Computed values

Within r²SCAN, a (0 1 0) slab of Cu₂La₂O₅ (Pbam) (outermost layer O, subsurface La, from the bulk band edges) is found to have an ionization energy of 4.46 eV.
A (1 0 2) slab of CoP₃Si₃ (P2₁) (outermost layer Si, subsurface P, from the bulk band edges) was studied in r²SCAN, where its ionization energy equals 5.88 eV.
Within r²SCAN, the (103) surface of Bi2O2Te (I4/mmm) (ending in O over Bi, from the bulk band edges) is found to have an ionization energy of 4.34 eV.
A (10-12) slab of MoN₂ (P-6m2) (outermost layer MoN, subsurface N, from the bulk band edges) was studied in HSE, where its ionization energy equals 4.15 eV.
Within r2SCAN+rVV10, a (1 1 0) slab of ordered Mg₀.₂Cd₀.₈S (I-4) (outermost layer a half layer of S, subsurface Cd, S and Cd, from the bulk band edges) is found to have an ionization energy of 6.99 eV.
Within HSE, the (110) surface of MgHg2Te3 (Cmc21) (ending in MgHgTe2 over MgHgTe2, from the bulk band edges) is found to have an ionization energy of 5.59 eV.
A (01-12) slab of ordered Ga₀.₅Al₀.₅BO₃ (R-3) (outermost layer a half layer of B₂O₂, subsurface 2 O, from the bulk band edges) was studied in r²SCAN, where its ionization energy equals 8.85 eV.
Within HSE, the (001) surface of KMnO4 (Pnma) (ending in O over O and K, from the bulk band edges) is found to have an ionization energy of 8.57 eV.
The (001) surface of Ba2MnTaO6 (I4/mmm) (ending in half a plane of Ba over O, from the bulk band edges) was studied in r2SCAN+U, where its ionization energy equals 3.61 eV.
A (0 0 1) slab of KO₁₂PS₂Sb₂ (P-1) (outermost layer O, subsurface S, 2 O, O and K, from the bulk band edges) was studied in HSE, where its ionization energy equals 9.24 eV.
Within HSE, a (1 0 -1) slab of GdH₂NO₅ (P2₁) (outermost layer 2 O, subsurface H, from the bulk band edges) is found to have an ionization energy of 8.10 eV.
Within HSE, a (1 1 0) slab of BeMgP₄Si₂ (I-4) (outermost layer P, subsurface BeSi, from the bulk band edges) is found to have an ionization energy of 6.32 eV.
Within HSE, a (1 0 0) slab of CCsNS (Pnma) (outermost layer S, subsurface CsC, from the bulk band edges) is found to have an ionization energy of 6.28 eV.
Within HSE, the (211) surface of Y3Cu3Sb4 (I-43d) (ending in Sb over Y, from the bulk band edges) is found to have an ionization energy of 4.25 eV.
Within HSE, a (1 0 1) slab of ordered CuGa₀.₅Al₀.₅Te₂ (I-42m) (outermost layer Te, subsurface Cu, Te and Al, from the bulk band edges) is found to have an ionization energy of 5.55 eV.
Within r²SCAN, the (10-1) surface of Sr2BiV3O11 (P-1) (ending in O over O, O, SrO, SrVO, BiVO2 and V, from the bulk band edges) is found to have an ionization energy of 6.95 eV.
Within r2SCAN+U, the (010) surface of Ca2CrNbO6 (P21/c) (ending in 2 O over Ca, from the bulk band edges) is found to have an ionization energy of 5.82 eV.
Within HSE, a (1 1 -1) slab of GdO₂ (C2/m) (outermost layer O, subsurface O and Gd, from the bulk band edges) is found to have an ionization energy of 6.56 eV.
Within HSE, a (1 0 1) slab of lenaite (AgFeS₂) (outermost layer S, subsurface Fe, from the bulk band edges) is found to have an ionization energy of 6.86 eV.
A (0 0 1) slab of C₄H₁₄CdCl₄N₂ (P2₁/c) (outermost layer HCl, subsurface H, from the bulk band edges) was studied in r2SCAN+rVV10, where its ionization energy equals 7.35 eV.
Within HSE, a (1 0 2) slab of NbO₁₀V₃ (P-4m2) (outermost layer O (out of VO), subsurface O (out of NbO₃), a half layer of O, VO₂ (out of VO₃), V and VO, from the bulk band edges) is found to have an ionization energy of 8.70 eV.
Within r²SCAN, a (2-1-14) slab of AlF₆InMg (P312) (outermost layer AlF6InMg, subsurface AlF6InMg, from the bulk band edges) is found to have an ionization energy of 6.78 eV.
The (33-1) surface of MgZn2Te3 (Cc) (ending in MgZn2Te3 over MgZn2Te3, from the bulk band edges) was studied in HSE, where its ionization energy equals 5.88 eV.
A (0 0 1) slab of NdO₆SbSr₂ (P2₁/c) (outermost layer 2 O, subsurface NdSb, from the bulk band edges) was studied in HSE (remark: 4f levels left out), where its ionization energy equals 6.34 eV.
Within HSE, a (0 1 0) slab of B₇Mg (Imma) (outermost layer B, subsurface B and 3 B, from the bulk band edges) is found to have an ionization energy of 5.06 eV.
Within r²SCAN, the (21-34) surface of Y6WO12 (R-3) (ending in 2 O over Y6WO8, from the bulk band edges) is found to have an ionization energy of 5.67 eV.
Within r²SCAN, the (20-1) surface of Cu2Al2TeS3 (C2) (ending in Cu over S, from the bulk band edges) is found to have an ionization energy of 5.30 eV.
Within HSE, a (1 0 -2) slab of B₂Co₂O₅ (P-1) (outermost layer O, subsurface O and Co₂B₂O, from the bulk band edges) is found to have an ionization energy of 6.58 eV.
A (0 1 0) slab of O₅STi (C2/c) (outermost layer 2 O, subsurface 2 O and Ti, from the bulk band edges) was studied in r²SCAN, where its ionization energy equals 8.49 eV.
Within r²SCAN, the (101) surface of Bi2Cu2O2TeS (P4mm) (ending in S over Cu, from the bulk band edges) is found to have an ionization energy of 4.85 eV.
Within r²SCAN, a (0 1 1) slab of double perovskite IrLa₂LiO₆ (outermost layer a half layer of Li, subsurface O, from the bulk band edges) is found to have an ionization energy of 3.86 eV.
A (1 0 0) slab of F₄FeZn (Cmmm) (outermost layer F, subsurface ZnFeF₂, from the bulk band edges) was studied in r2SCAN+U, where its ionization energy equals 6.50 eV.